First-principles data

[HSE] YScCu, (110) film, thickness: approx. 12 Å, indexing: ordered cell: WF = 3.00 eV
[HSE] NbIr (001) surface in Pmma, no. 51, 4.8-Å-thick slab: WF = 4.33 eV
[HSE12s] Pd6CuAl2 (100) surface in Fmmm, no. 69, 8.0-Å-thick slab: WF = 4.61 eV
[HSE03] MnIr2Al4, (0001) film, thickness: approx. 13 Å, indexing: ordered cell: WF = 4.00 eV
[HSE12s+SOC] MgLaY, (100) film, thickness of about 8 Å, with substitution of the outermost Mg by Zn (remark: doubtful: this k-mesh is coarse for a metal): WF = 3.08 eV
[r2SCAN+SOC] TaPt in P4/mmm, (101) surface, 18.4 Å film: WF = 4.90 eV
[GGA-PBEsol] LaPdAuSn2 (100) surface in P4/nmm, no. 129, 4.6-Å-thick slab: WF = 4.21 eV
[r2SCAN+SOC] RuB2 in Pmmn, (100) surface, 18.5 Å film: WF = 5.03 eV